Ti3NbMo2Al4 (P1) | MS-B86bl (remark: doubtful: it includes the strain energy of another functional's geometry) | energy of mixing from Ti2MoAl2 and Nb2MoAl2 in the C2/m structure: 2.464 meV/atom